Calculated properties

compound; space group; case; method; result
Zr3Y5N8; R-3m; -; PBEsol; "D(E) averaged from about 0.4 eV below to about 0.4 eV above E_F 0.210 states/eV per atom; Voigt–Reuss–Hill shear modulus 152.6 GPa; VRH-averaged elastic modulus E 367.8 GPa; elastic constant C11 404.8 GPa; elastic constant C12 102.1 GPa; elastic constant C13 115.0 GPa"
MgMnCu4Zn2; P4/mmm; -3% biaxial strain in the (100) plane; r²SCAN; "D(E) averaged from about 0.4 eV below to about 0.4 eV above E_F 0.305 states/eV per atom; largest atomic spin magnetic moment 3.871 Bohr magnetons"
Al8Rh5Ir; P2/m; -; r²SCAN; D(E) averaged from about 0.4 eV below to about 0.4 eV above E_F 0.404 states/eV per atom
Bi2Zn2O7; C2/m; cell parameters taken from Zn2V2O7; PBEsol; D(E) averaged from about 0.4 eV below to about 0.4 eV above E_F 0.306 states/eV per atom
NbZr2CrN4; I-4m2; ferromagnetic order; OFR2; "D(E) averaged from about 0.4 eV below to about 0.4 eV above E_F 0.383 states/eV per atom; spin polarisation of the electronic states near the Fermi level 16.11 %; largest atomic spin magnetic moment 2.886 Bohr magnetons"
PbAs; C2/m; -; revTPSS; D(E) averaged from about 0.4 eV below to about 0.4 eV above E_F 0.241 states/eV per atom
Ni3PdCo3Fe7; P4mm; +1.8% shear, axes [001] and [100]; PBEsol; "D(E) averaged from about 0.4 eV below to about 0.4 eV above E_F 0.991 states/eV per atom; spin polarisation of the electronic states near the Fermi level -45.08 %; largest atomic spin magnetic moment 2.768 Bohr magnetons; E_strain 1.437 meV atom⁻¹; shear stress σ_s 2.214 GPa"
Ni3GeSe4; Pmm2; -; HSE06; D(E) averaged from about 0.4 eV below to about 0.4 eV above E_F 0.574 states/eV per atom